Relaxed structures from a DFT study of a Si dangling bond (backed by three Si) near the interface of Al2O3 on Si(001)

They can include metastable forms and reference structures, such as a clean host or a free molecule. Learned potentials proposed many of the starting structures, and made any amorphous part.

A reaction's end (Al54H4O93Si104, charge -1, net moment 1 μB), relaxed in r2SCAN:
255
Lattice="10.8885 0 0 0 10.8885 0 0.0498 0.3116 31.9149" pbc="T T T"
O 1.448 4.238 0.035
O 4.034 7.088 0.107
Si 0.236 5.293 0.531
Si 5.106 5.917 0.538
Si 6.003 10.427 0.499
Si 8.368 2.578 0.554
Si 7.735 8.761 0.648
Si 10.697 0.438 0.689
Si 2.56 3.187 0.706
Si 3.043 8.249 0.721
Si 6.867 1.334 1.847
Si 1.382 6.959 1.815
Si 6.802 6.97 1.848
Si 9.563 4.164 1.88
Si 9.494 9.696 1.891
Si 1.429 1.549 1.968
Si 4.105 4.339 1.99
Si 4.311 9.676 2.006
Si 2.843 0.154 3.242
Si 5.516 2.837 3.16
Si 8.204 5.589 3.171
Si 0.035 8.312 3.182
Si 0.004 2.856 3.331
Si 2.708 5.659 3.32
Si 8.207 0.136 3.357
Si 5.542 8.267 3.382
Si 4.157 1.536 4.61
Si 6.857 4.215 4.555
Si 9.559 6.956 4.573
Si 1.419 9.672 4.562
Si 9.566 1.501 4.696
Si 1.383 4.247 4.654
Si 4.106 6.958 4.686
Si 6.882 9.641 4.718
Si 0.075 0.126 5.971
Si 5.491 0.159 5.997
Si 2.772 2.874 5.973
Si 8.194 2.89 5.989
Si 0.022 5.614 5.981
Si 5.494 5.56 5.956
Si 2.75 8.337 5.991
Si 8.249 8.281 6.021
Si 1.417 1.498 7.341
Si 4.135 4.225 7.332
Si 6.85 6.92 7.344
Si 9.612 9.667 7.349
Si 6.852 1.519 7.365
Si 9.562 4.245 7.351
Si 1.4 6.966 7.351
Si 4.115 9.684 7.354
Si 2.758 0.142 8.713
Si 8.241 0.145 8.69
Si 0.039 2.861 8.687
Si 5.479 2.881 8.701
Si 2.78 5.591 8.681
Si 8.211 5.59 8.717
Si 0.06 8.325 8.715
Si 5.488 8.302 8.687
Si 4.124 1.509 10.044
Si 1.408 4.228 10.034
Si 6.874 9.662 10.039
Si 9.577 1.504 10.089
Si 6.852 4.226 10.07
Si 4.139 6.937 10.069
Si 9.569 6.983 10.056
Si 1.399 9.675 10.099
Si 5.53 0.173 11.357
Si 2.745 2.844 11.382
Si 8.18 2.852 11.433
Si 0.05 5.614 11.363
Si 5.54 5.609 11.436
Si 2.765 8.288 11.414
Si 8.214 8.318 11.435
Si 0.036 0.142 11.472
Si 4.164 4.173 12.687
Si 9.541 4.29 12.7
Si 4.19 9.68 12.664
Si 1.408 1.519 12.813
Si 6.836 1.478 12.834
Si 1.384 6.931 12.78
Si 9.524 9.681 12.849
Si 6.908 6.961 12.852
Si 10.844 2.942 14.043
Si 2.824 5.516 13.993
Si 2.862 10.985 14.043
Si 5.531 8.416 14.089
Si 5.453 2.854 14.154
Si 8.277 5.569 14.216
Si 10.88 8.273 14.156
Si 8.153 0.148 14.272
Si 4.152 6.966 15.25
Si 1.445 4.189 15.352
Si 1.446 9.666 15.357
Si 4.102 1.466 15.546
Si 9.503 1.661 15.516
Si 6.831 4.189 15.524
Si 9.599 6.939 15.679
Si 6.767 9.675 15.709
Si 0.473 0.604 16.393
Si 2.161 2.281 16.546
Si 5.69 5.898 16.631
Si 2.676 8.129 16.604
Si 0.523 5.804 16.743
Si 7.956 2.726 17.029
Si 7.969 8.091 17.021
Si 5.593 0.424 17.075
O 1.579 7.011 17.176
O 6.846 6.895 17.307
O 6.965 1.38 17.508
H 4.892 5.354 17.747
H 0.167 0.322 17.829
O 3.594 8.72 17.788
O 2.196 2.358 18.218
O 0.43 5.037 18.197
O 8.509 8.744 18.399
O 8.281 3.341 18.469
O 5.197 0.369 18.726
Al 1.076 3.623 19.221
Al 1.613 0.85 19.25
O 1.509 10.023 19.284
Al 7.021 0.887 19.39
Al 3.731 8.273 19.444
O 8.784 0.608 19.595
O 2.517 4.671 19.571
O 5.432 7.62 19.596
O 0.35 2.052 19.675
Al 1.17 6.047 19.723
O 5.443 4.689 19.822
O 7.931 5.615 19.851
Al 8.649 9.637 19.924
Al 6.269 6.162 20.007
O 2.256 7.471 20.003
Al 7.624 3.777 20.128
O 10.698 7.204 20.083
O 6.583 2.287 20.315
Al 0.864 8.776 20.347
O 6.911 10.17 20.325
Al 4.438 0.207 20.402
O 2.893 1.05 20.489
Al 9.835 1.604 20.614
Al 3.918 4.423 20.555
O 0.302 4.675 20.568
Al 9.128 6.635 20.689
O 4.284 9.4 20.699
O 10.174 9.624 20.801
Al 6.025 8.713 20.965
O 8.085 8.107 21.083
O 9.073 3.136 21.152
O 4.139 3.034 21.619
O 6.118 6.611 21.772
O 5.222 0.729 21.922
O 10.612 0.931 22.038
Al 2.821 1.897 22.043
O 3.418 5.491 21.988
Al 5.855 2.496 22.056
O 6.934 4.052 22.051
Al 10.441 4.436 22.126
O 1.384 9.207 22.108
O 9.092 5.694 22.223
O 1.533 3.104 22.373
Al 10.651 10.034 22.508
Al 4.662 6.462 22.736
O 6.219 9.132 22.736
O 7.372 1.664 22.903
Al 8.215 8.441 22.882
Al 6.671 10.926 22.898
Al 8.332 3.115 22.96
Al 2.183 4.639 22.958
O 0.728 5.598 23.049
Al 7.23 5.573 23.085
O 10.003 8.3 23.176
O 2.186 0.885 23.324
O 3.989 7.956 23.257
O 8.355 10.212 23.251
O 10.076 3.172 23.435
Al 2.434 8.761 23.403
Al 0.438 1.814 23.494
Al 10.911 6.984 23.939
O 5.299 2.728 23.964
O 5.493 5.569 23.978
O 7.662 7.145 23.952
O 10.761 10.813 24.24
O 7.959 4.346 24.301
Al 4.989 9.172 24.271
O 3 4.126 24.415
O 5.739 10.824 24.496
O 1.472 7.834 24.569
Al 4.759 4.204 24.699
O 3.207 9.749 24.723
Al 9.144 10.481 24.833
Al 2.149 0.442 25.08
Al 5.082 1.42 25.086
O 1.048 2.059 25.284
O 10.258 6.154 25.352
Al 8.877 5.056 25.587
Al 7.408 7.674 25.64
O 5.719 8.285 25.642
O 3.452 1.572 25.697
O 8.562 9.043 25.699
Al 2.322 3.163 25.844
O 8.564 0.608 26.181
Al 2.012 8.441 26.189
O 7.727 6.093 26.441
O 1.442 10.222 26.434
O 4.498 4.34 26.479
O 1.856 4.915 26.534
O 5.883 2.015 26.562
O 9.879 4.218 26.806
O 3.479 7.435 26.755
Al 0.29 5.742 26.906
Al 3.396 5.7 27.058
Al 7.364 1.371 27.176
O 0.809 7.52 27.174
Al 5.194 8.108 27.415
Al 8.234 9.751 27.361
O 2.738 2.894 27.733
Al 4.732 2.864 27.676
O 7.258 8.285 27.677
Al 0.418 10.858 27.747
Al 9.683 2.977 27.996
O 9.943 9.721 27.954
O 7.97 2.649 28.175
Al 7.623 6.585 28.168
O 7.059 10.887 28.213
O 10.622 1.516 28.336
O 5.662 6.54 28.261
O 4.692 9.427 28.372
O 9.447 6.883 28.523
Al 10.652 8.13 28.476
O 0.526 5.224 28.674
O 4.436 1.353 28.771
O 3.323 5.277 28.841
Al 2.707 1.541 28.949
Al 1.913 4.192 28.883
O 1.807 10.938 28.933
O 5.608 3.777 28.952
Al 5.46 10.752 29.123
O 7.968 5.223 29.291
Al 5.008 5.4 29.419
Al 7.29 3.636 29.533
Al 9.823 5.408 29.619
O 9.915 3.515 29.681
O 1.649 2.689 29.894
O 0.576 8.583 29.875
Al 10.852 2.073 30.193
Al 1.409 9.941 30.382
O 5.709 10.915 30.839
O 0.4 0.427 31.034
O 5.529 5.554 31.035
O 7.544 3.157 31.152
O 10.304 6.016 31.163
H 8.202 8.697 31.175
H 3.423 2.875 31.537
O 2.633 9.608 31.498
O 9.79 1.984 31.88

A reaction's end (Al54H4O93Si104, charge -1, net moment 1 μB), relaxed in r2SCAN:
255
Lattice="10.8885 0 0 0 10.8885 0 0.0498 0.3116 31.9149" pbc="T T T"
O 1.453 4.248 0.043
O 4.045 7.103 0.113
Si 0.237 5.298 0.536
Si 5.112 5.925 0.538
Si 6.01 10.435 0.505
Si 8.372 2.583 0.56
Si 10.704 0.446 0.694
Si 2.567 3.197 0.708
Si 3.047 8.261 0.721
Si 7.745 8.772 0.656
Si 1.389 6.968 1.816
Si 6.876 1.342 1.856
Si 9.571 4.169 1.89
Si 6.812 6.978 1.851
Si 9.505 9.706 1.9
Si 1.439 1.558 1.972
Si 4.114 4.348 1.993
Si 4.317 9.685 2.011
Si 2.856 0.168 3.249
Si 5.529 2.851 3.166
Si 8.217 5.601 3.178
Si 0.05 8.325 3.188
Si 0.019 2.866 3.34
Si 2.721 5.672 3.323
Si 8.222 0.149 3.366
Si 5.553 8.278 3.386
Si 4.174 1.55 4.617
Si 6.872 4.227 4.564
Si 9.574 6.969 4.578
Si 1.435 9.685 4.57
Si 9.582 1.511 4.708
Si 1.399 4.261 4.66
Si 4.12 6.969 4.693
Si 6.897 9.652 4.723
Si 0.093 0.138 5.985
Si 5.51 0.174 6.004
Si 2.794 2.893 5.979
Si 8.213 2.905 5.998
Si 0.041 5.63 5.988
Si 5.512 5.575 5.966
Si 8.268 8.296 6.027
Si 2.769 8.352 5.998
Si 1.443 1.518 7.346
Si 4.157 4.241 7.347
Si 6.873 1.533 7.374
Si 9.585 4.261 7.358
Si 6.873 6.936 7.353
Si 1.421 6.982 7.36
Si 4.136 9.7 7.361
Si 9.63 9.676 7.363
Si 2.789 0.167 8.72
Si 8.264 0.161 8.704
Si 0.068 2.881 8.693
Si 5.506 2.897 8.714
Si 2.804 5.612 8.694
Si 8.238 5.608 8.725
Si 0.082 8.338 8.732
Si 5.514 8.323 8.694
Si 1.437 4.245 10.046
Si 4.157 1.524 10.063
Si 9.609 1.525 10.094
Si 6.885 4.242 10.078
Si 4.164 6.964 10.077
Si 9.595 6.991 10.077
Si 1.425 9.707 10.099
Si 6.899 9.677 10.055
Si 5.563 0.191 11.388
Si 2.777 2.864 11.394
Si 8.223 2.873 11.442
Si 0.077 5.614 11.39
Si 5.573 5.633 11.436
Si 2.796 8.334 11.413
Si 8.245 8.338 11.446
Si 0.065 0.168 11.486
Si 4.204 4.194 12.688
Si 9.584 4.278 12.747
Si 4.206 9.715 12.701
Si 1.441 1.546 12.832
Si 6.899 1.496 12.848
Si 1.413 6.978 12.762
Si 6.938 6.98 12.859
Si 9.553 9.705 12.86
Si 2.876 5.588 13.951
Si 2.877 0.138 14.088
Si 5.525 2.892 14.143
Si 10.879 2.921 14.113
Si 5.56 8.433 14.101
Si 8.309 5.587 14.226
Si 0.028 8.306 14.159
Si 8.214 0.171 14.31
Si 1.465 4.318 15.298
Si 4.191 6.984 15.271
Si 1.451 9.701 15.397
Si 4.2 1.503 15.541
Si 6.894 4.196 15.546
Si 9.603 1.591 15.646
Si 9.617 6.98 15.672
Si 6.797 9.693 15.71
H 1.397 1.526 15.93
Si 2.426 2.607 16.53
Si 5.73 5.9 16.642
Si 2.701 8.157 16.607
Si 0.53 5.866 16.746
Si 0.468 0.439 16.752
Si 7.987 8.112 17.021
Si 5.634 0.435 17.083
Si 8.012 2.711 17.057
O 1.597 7.051 17.179
O 6.87 6.917 17.308
O 6.994 1.384 17.527
H 4.937 5.348 17.758
O 3.608 8.733 17.805
O 2.173 2.542 18.135
O 0.421 5.077 18.179
O 8.533 8.762 18.393
O 8.321 3.338 18.494
O 5.203 0.374 18.717
Al 1.513 0.785 19.074
Al 1.027 3.642 19.203
O 1.462 9.958 19.3
Al 7.018 0.88 19.413
Al 3.692 8.265 19.461
O 8.782 0.599 19.602
O 0.346 2.053 19.639
O 2.45 4.686 19.635
O 5.4 7.603 19.629
O 5.372 4.697 19.828
Al 1.132 6.045 19.753
O 7.897 5.593 19.866
Al 8.641 9.623 19.936
Al 6.234 6.14 20.049
O 2.233 7.451 20.036
Al 7.646 3.759 20.147
O 10.667 7.202 20.106
O 6.573 2.298 20.306
O 6.912 10.158 20.323
Al 4.373 0.226 20.366
O 2.819 1.061 20.373
Al 0.829 8.751 20.381
O 0.196 4.68 20.534
Al 9.847 1.595 20.602
Al 3.868 4.421 20.58
Al 9.107 6.598 20.707
O 4.255 9.418 20.682
O 10.146 9.612 20.832
Al 5.989 8.733 20.953
O 8.066 8.081 21.082
O 9.067 3.109 21.176
O 4.075 3 21.605
O 6.108 6.574 21.804
O 5.203 0.719 21.875
O 10.604 0.927 22.034
Al 2.702 1.891 21.95
Al 5.813 2.486 22.044
O 3.405 5.476 22.025
O 6.911 4.035 22.056
Al 10.433 4.394 22.133
O 1.358 9.196 22.131
O 9.07 5.664 22.244
O 1.457 3.134 22.339
Al 10.628 10.032 22.52
O 6.186 9.123 22.723
Al 4.651 6.448 22.76
O 7.337 1.65 22.898
Al 8.196 8.425 22.875
Al 6.641 10.916 22.876
Al 8.3 3.098 22.974
Al 2.158 4.629 22.973
O 0.707 5.593 23.042
Al 7.21 5.559 23.095
O 9.982 8.293 23.193
O 8.323 10.197 23.249
O 2.143 0.912 23.299
O 3.971 7.943 23.264
Al 2.416 8.741 23.41
Al 0.391 1.792 23.517
O 10.041 3.151 23.468
Al 10.89 6.972 23.941
O 5.276 2.725 23.954
O 5.474 5.563 24.011
O 7.64 7.139 23.958
O 10.721 10.822 24.242
O 7.926 4.331 24.317
Al 4.969 9.17 24.263
O 2.969 4.106 24.425
O 5.718 10.82 24.479
O 1.456 7.817 24.58
Al 4.733 4.191 24.703
O 3.19 9.762 24.692
Al 9.104 10.474 24.831
Al 2.142 0.438 25.059
Al 5.066 1.416 25.073
O 1.027 2.04 25.297
O 10.244 6.138 25.355
Al 8.857 5.047 25.59
Al 7.385 7.67 25.641
O 5.697 8.291 25.646
O 3.437 1.561 25.688
O 8.539 9.039 25.707
Al 2.304 3.143 25.852
O 8.541 0.604 26.183
Al 1.981 8.425 26.201
O 7.716 6.093 26.447
O 1.429 10.21 26.423
O 4.48 4.331 26.484
O 5.863 2.007 26.557
O 1.841 4.902 26.553
O 9.858 4.212 26.814
O 3.457 7.432 26.761
Al 0.27 5.731 26.911
Al 3.385 5.695 27.062
Al 7.342 1.366 27.178
O 0.782 7.51 27.185
Al 5.178 8.107 27.42
Al 8.217 9.745 27.367
O 2.725 2.88 27.731
Al 4.719 2.857 27.678
O 7.236 8.283 27.687
Al 0.405 10.855 27.735
Al 9.663 2.969 28
O 9.93 9.718 27.957
O 7.95 2.64 28.183
Al 7.606 6.582 28.173
O 7.042 10.882 28.218
O 10.609 1.511 28.336
O 5.641 6.532 28.259
O 4.676 9.419 28.389
O 9.424 6.886 28.544
Al 10.632 8.128 28.489
O 0.505 5.22 28.68
O 4.424 1.347 28.778
O 3.309 5.27 28.845
Al 1.897 4.187 28.87
O 1.792 10.932 28.927
Al 2.694 1.534 28.95
O 5.593 3.769 28.959
Al 5.448 10.747 29.132
O 7.952 5.216 29.294
Al 4.993 5.394 29.422
Al 7.275 3.63 29.54
Al 9.806 5.404 29.626
O 9.899 3.508 29.684
O 1.639 2.688 29.893
O 0.564 8.58 29.886
Al 10.844 2.071 30.191
Al 1.401 9.939 30.38
O 5.711 10.92 30.847
O 0.399 0.428 31.038
O 5.524 5.559 31.035
O 7.54 3.162 31.163
O 10.296 6.008 31.171
H 8.215 8.71 31.183
H 3.424 2.886 31.534
O 2.632 9.614 31.494
O 9.793 1.99 31.887

A reaction's end (Al54H4O93Si104, charge -1, net moment 1 μB), relaxed in HSE06:
255
Lattice="10.8885 0 0 0 10.8885 0 0.0498 0.3116 31.9149" pbc="T T T"
O 1.419 4.226 0.093
O 4.015 7.09 0.136
Si 5.092 5.923 0.549
Si 5.995 10.425 0.52
Si 8.365 2.583 0.565
Si 0.216 5.291 0.557
Si 10.691 0.461 0.699
Si 2.538 3.184 0.744
Si 3.022 8.246 0.746
Si 7.725 8.768 0.685
Si 1.367 6.956 1.84
Si 6.861 1.338 1.858
Si 9.544 4.17 1.905
Si 6.784 6.976 1.872
Si 9.489 9.712 1.909
Si 1.411 1.553 2.008
Si 4.099 4.342 2.003
Si 4.296 9.678 2.021
Si 5.511 2.841 3.173
Si 8.188 5.596 3.193
Si 0.026 8.322 3.2
Si 2.833 0.156 3.265
Si 2.702 5.661 3.337
Si 8.2 0.147 3.373
Si 10.876 2.866 3.357
Si 5.528 8.275 3.401
Si 4.151 1.543 4.623
Si 6.846 4.219 4.573
Si 9.548 6.965 4.587
Si 1.411 9.676 4.581
Si 9.553 1.509 4.717
Si 1.375 4.254 4.672
Si 4.095 6.964 4.703
Si 6.874 9.649 4.73
Si 0.068 0.133 5.985
Si 5.486 0.167 6.011
Si 2.766 2.88 5.986
Si 8.184 2.899 6.009
Si 0.015 5.624 5.995
Si 5.485 5.566 5.971
Si 2.742 8.343 6.008
Si 8.241 8.291 6.034
Si 4.128 4.232 7.345
Si 1.412 1.505 7.352
Si 6.844 1.526 7.38
Si 9.556 4.254 7.362
Si 6.844 6.927 7.354
Si 1.393 6.973 7.366
Si 4.11 9.692 7.365
Si 9.605 9.674 7.36
Si 2.754 0.15 8.722
Si 8.237 0.154 8.7
Si 0.036 2.869 8.695
Si 5.473 2.89 8.712
Si 2.776 5.598 8.691
Si 8.207 5.6 8.726
Si 0.055 8.335 8.726
Si 5.485 8.311 8.695
Si 1.406 4.235 10.04
Si 6.873 9.67 10.044
Si 4.12 1.517 10.051
Si 9.576 1.513 10.096
Si 6.848 4.235 10.074
Si 4.137 6.946 10.074
Si 9.566 6.992 10.062
Si 1.397 9.685 10.105
Si 5.531 0.183 11.357
Si 2.743 2.852 11.387
Si 8.179 2.863 11.432
Si 0.051 5.623 11.362
Si 5.54 5.621 11.437
Si 2.764 8.298 11.415
Si 8.213 8.327 11.437
Si 0.037 0.153 11.475
Si 4.165 4.183 12.684
Si 9.542 4.301 12.694
Si 4.193 9.689 12.66
Si 1.409 1.528 12.818
Si 6.836 1.49 12.829
Si 1.385 6.94 12.777
Si 9.526 9.691 12.846
Si 6.91 6.97 12.852
Si 10.843 2.953 14.037
Si 2.826 5.527 13.988
Si 2.87 10.997 14.038
Si 5.457 2.869 14.147
Si 10.884 8.282 14.147
Si 5.534 8.426 14.084
Si 8.284 5.58 14.208
Si 8.156 0.16 14.26
Si 4.16 6.971 15.245
Si 1.443 4.2 15.341
Si 1.458 9.672 15.342
Si 4.108 1.481 15.537
Si 9.506 1.669 15.505
Si 6.842 4.201 15.513
Si 9.605 6.95 15.669
Si 6.776 9.689 15.694
Si 0.484 0.614 16.368
Si 2.161 2.293 16.53
Si 5.709 5.911 16.623
Si 2.681 8.133 16.595
Si 0.527 5.813 16.737
Si 7.962 2.734 17.02
Si 7.979 8.109 17.007
Si 5.607 0.44 17.06
O 1.579 7.021 17.151
O 6.856 6.92 17.284
O 6.977 1.387 17.494
H 4.93 5.36 17.75
H 0.184 0.329 17.805
O 3.587 8.713 17.79
O 2.174 2.367 18.202
O 0.444 5.052 18.195
O 8.516 8.759 18.384
O 8.282 3.343 18.461
O 5.212 0.383 18.707
Al 1.61 0.857 19.245
Al 1.073 3.627 19.22
O 1.488 10.035 19.294
Al 7.029 0.895 19.378
Al 3.72 8.271 19.444
O 8.787 0.608 19.596
O 2.506 4.669 19.595
O 5.417 7.606 19.627
O 0.352 2.055 19.68
Al 1.159 6.046 19.729
O 5.421 4.693 19.831
O 7.919 5.609 19.856
Al 8.646 9.637 19.916
Al 6.259 6.151 20.04
O 2.241 7.475 20
Al 7.632 3.771 20.123
O 10.689 7.201 20.089
O 6.584 2.291 20.306
Al 0.852 8.777 20.349
O 6.912 10.174 20.308
Al 4.45 0.224 20.38
O 2.903 1.063 20.47
Al 9.838 1.601 20.614
Al 3.907 4.422 20.574
O 0.288 4.671 20.564
Al 9.117 6.633 20.69
O 4.284 9.419 20.672
O 10.161 9.616 20.808
Al 6.018 8.735 20.95
O 9.069 3.13 21.148
O 8.071 8.104 21.075
O 4.138 3.029 21.629
O 6.124 6.586 21.796
O 5.225 0.732 21.907
O 10.607 0.924 22.036
Al 2.821 1.887 22.037
O 3.416 5.486 22.01
Al 5.858 2.494 22.051
O 6.936 4.044 22.053
Al 10.435 4.437 22.124
O 1.371 9.194 22.113
O 9.089 5.693 22.221
O 1.541 3.097 22.381
Al 10.643 10.028 22.511
O 6.208 9.133 22.721
Al 4.665 6.457 22.75
O 7.366 1.662 22.902
Al 8.206 8.435 22.875
Al 6.663 10.926 22.892
Al 8.33 3.113 22.952
Al 2.178 4.631 22.97
O 0.724 5.592 23.048
Al 7.227 5.568 23.088
O 9.993 8.295 23.181
O 2.177 0.87 23.31
O 3.985 7.956 23.252
O 8.341 10.205 23.252
O 10.076 3.166 23.42
Al 2.425 8.752 23.402
Al 0.44 1.81 23.483
Al 10.906 6.979 23.936
O 5.297 2.727 23.969
O 5.49 5.564 23.993
O 7.655 7.144 23.952
O 10.748 10.808 24.238
O 7.969 4.346 24.298
Al 4.981 9.169 24.265
O 2.99 4.14 24.439
O 5.722 10.82 24.481
O 1.468 7.823 24.568
Al 4.755 4.198 24.703
O 3.193 9.736 24.72
Al 9.134 10.468 24.83
Al 2.138 0.432 25.068
Al 5.081 1.416 25.083
O 1.052 2.051 25.272
O 10.272 6.14 25.353
Al 8.882 5.057 25.585
Al 7.402 7.674 25.639
O 5.714 8.289 25.64
O 3.448 1.557 25.671
O 8.56 9.033 25.695
Al 2.338 3.133 25.841
O 8.537 0.583 26.184
Al 2.01 8.437 26.185
O 7.737 6.097 26.437
O 1.444 10.22 26.44
O 4.511 4.335 26.481
O 5.874 1.997 26.569
O 1.862 4.88 26.604
O 9.875 4.215 26.808
O 3.478 7.43 26.753
Al 0.286 5.742 26.916
Al 3.42 5.697 27.062
Al 7.357 1.36 27.188
O 0.808 7.517 27.172
Al 8.232 9.753 27.35
Al 5.202 8.11 27.417
O 2.772 2.867 27.714
Al 4.745 2.862 27.689
O 7.254 8.283 27.665
Al 0.423 10.856 27.758
O 9.941 9.725 27.937
Al 9.679 2.978 28
O 7.968 2.643 28.176
Al 7.628 6.586 28.162
O 7.063 10.88 28.229
O 10.624 1.52 28.334
O 5.665 6.538 28.257
O 4.705 9.422 28.383
O 9.443 6.893 28.534
Al 10.647 8.137 28.467
O 0.513 5.234 28.679
O 4.447 1.353 28.796
Al 1.914 4.199 28.793
O 3.337 5.268 28.834
O 1.81 10.953 28.946
Al 2.718 1.549 28.956
O 5.622 3.779 28.96
Al 5.467 10.745 29.142
O 7.974 5.225 29.286
Al 5.015 5.401 29.423
Al 7.305 3.638 29.539
Al 9.825 5.415 29.627
O 9.907 3.515 29.68
O 1.653 2.72 29.855
O 0.563 8.622 29.857
Al 10.869 2.092 30.187
Al 1.403 9.959 30.393
O 5.711 10.901 30.858
O 0.413 0.459 31.049
O 5.514 5.576 31.041
O 7.547 3.172 31.163
O 10.301 6.007 31.178
H 8.196 8.7 31.218
O 2.599 9.598 31.525
H 3.371 2.855 31.566
O 9.79 2.002 31.892
